First-principles data

ScHfMo4 (#216)
functional: r²SCAN
unscreened plasma energy of free electrons: 5.07 eV
lowest plasmon: 10.72 eV
plasmonic quality −ε1/ε2 at 633 nm: 0.07
sunlight absorbed by an opaque piece: 34 %
daylight through a 10 nm film: 11 %
mean interband ε2 from 800 to 2500 nm: 48

In5Sn4Bi2 (#12)
functional: r²SCAN
unscreened plasma energy of free electrons: 6.44 eV
least unscreened plasma energy over polarisations: 5.32 eV
lowest plasmon: 12.33 eV
plasmonic quality −ε1/ε2 at 633 nm: 2.0
sunlight absorbed by an opaque piece: 13 %
daylight through a 10 nm film: 15 %

ordered Hf0.5Zr0.5Zn (#225)
functional: r²SCAN
unscreened plasma energy of free electrons: 2.27 eV
lowest plasmon: 15.69 eV
sunlight absorbed by an opaque piece: 44 %
daylight through a 10 nm film: 17 %
mean interband ε2 from 800 to 2500 nm: 32

Ti2CuZn (P4/mmm)
functional: r²SCAN
unscreened plasma energy of free electrons: 5.29 eV
least unscreened plasma energy over polarisations: 5.00 eV
lowest plasmon: 14.91 eV
sunlight absorbed by an opaque piece: 42 %
daylight through a 10 nm film: 28 %
width of hyperbolic range: 0.00 eV

Zr3Ni2Ru (P4/mmm)
functional: r²SCAN
unscreened plasma energy of free electrons: 4.43 eV
least unscreened plasma energy over polarisations: 3.85 eV
lowest plasmon: 12.84 eV
plasmonic quality −ε1/ε2 at 633 nm: 0.10
sunlight absorbed by an opaque piece: 42 %
daylight through a 10 nm film: 30 %

Zr2Cu (#12)
functional: r²SCAN
unscreened plasma energy of free electrons: 3.01 eV
least unscreened plasma energy over polarisations: 2.36 eV
lowest plasmon: 15.87 eV
plasmonic quality −ε1/ε2 at 633 nm: 0.29
sunlight absorbed by an opaque piece: 38 %
daylight through a 10 nm film: 22 %

HfZr3CN3 (#221)
functional: r²SCAN
unscreened plasma energy of free electrons: 7.15 eV
lowest plasmon: 2.66 eV
width of clear window above plasmon: 0.00 eV
plasmonic quality −ε1/ε2 at 633 nm: 3.5
sunlight absorbed by an opaque piece: 24 %
daylight through a 10 nm film: 75 %

BaCaPtGa (#38)
functional: r²SCAN
unscreened plasma energy of free electrons: 3.57 eV
least unscreened plasma energy over polarisations: 2.29 eV
lowest plasmon: 7.15 eV
plasmonic quality −ε1/ε2 at 633 nm: 0.15
sunlight absorbed by an opaque piece: 46 %
daylight through a 10 nm film: 39 %

Ni20Zn3B6 (#225)
functional: r²SCAN
unscreened plasma energy of free electrons: 2.52 eV
plasmonic quality −ε1/ε2 at 633 nm: 0.49
sunlight absorbed by an opaque piece: 36 %
daylight through a 10 nm film: 30 %
mean interband ε2 from 800 to 2500 nm: 63

Sr3Zn2Ge4 (#12)
functional: r²SCAN
unscreened plasma energy of free electrons: 2.28 eV
least unscreened plasma energy over polarisations: 1.07 eV
lowest plasmon: 12.39 eV
sunlight absorbed by an opaque piece: 57 %
daylight through a 10 nm film: 26 %
width of hyperbolic range: 0.22 eV

Pd7Bi2Te2 (#12)
functional: r²SCAN
unscreened plasma energy of free electrons: 3.60 eV
least unscreened plasma energy over polarisations: 3.23 eV
lowest plasmon: 14.58 eV
plasmonic quality −ε1/ε2 at 633 nm: 0.07
sunlight absorbed by an opaque piece: 42 %
daylight through a 10 nm film: 26 %

La2Au4Zn3Sn (P-4m2)
functional: r²SCAN
unscreened plasma energy of free electrons: 4.02 eV
least unscreened plasma energy over polarisations: 2.53 eV
lowest plasmon: 11.34 eV
plasmonic quality −ε1/ε2 at 633 nm: 0.70
sunlight absorbed by an opaque piece: 35 %
daylight through a 10 nm film: 33 %

HoNi2Ge2 (#139)
functional: r²SCAN
unscreened plasma energy of free electrons: 5.00 eV
least unscreened plasma energy over polarisations: 4.49 eV
plasmonic quality −ε1/ε2 at 633 nm: 0.05
sunlight absorbed by an opaque piece: 44 %
daylight through a 10 nm film: 40 %
mean interband ε2 from 800 to 2500 nm: 24

MoZn3 (#65)
functional: r²SCAN
unscreened plasma energy of free electrons: 3.28 eV
least unscreened plasma energy over polarisations: 2.90 eV
lowest plasmon: 14.50 eV
sunlight absorbed by an opaque piece: 45 %
daylight through a 10 nm film: 21 %
width of hyperbolic range: 0.00 eV

Mg5Rh4Ag (#123)
functional: r²SCAN
unscreened plasma energy of free electrons: 5.60 eV
least unscreened plasma energy over polarisations: 5.16 eV
lowest plasmon: 14.86 eV
plasmonic quality −ε1/ε2 at 633 nm: 0.71
sunlight absorbed by an opaque piece: 31 %
daylight through a 10 nm film: 31 %

YNi2Ga3 (#191)
functional: r²SCAN
unscreened plasma energy of free electrons: 3.14 eV
least unscreened plasma energy over polarisations: 2.32 eV
lowest plasmon: 15.40 eV
plasmonic quality −ε1/ε2 at 633 nm: 0.29
sunlight absorbed by an opaque piece: 40 %
daylight through a 10 nm film: 29 %